Calculated properties

[r²SCAN] amorphous InGaZnO4 with a low mass density of 5.53 g cm⁻³, O atom (bonded to 3 In and 1 Zn; 3.17 Å from the defect) at an O vacancy holding one H (charge +1; as H on metal; the missing O was bonded to 3 In and 1 Ga; nearest metals Ga at 1.9 Å, In at 2.2 Å, In at 2.4 Å, In at 2.6 Å and Zn at 3.3 Å) (remark: such values missed their lab check; a learned potential made the glass; includes a lasting rearrangement of the glass): ¹⁷O quadrupolar coupling constant C_Q = -1.58 MHz, electric field gradient asymmetry parameter = 0.20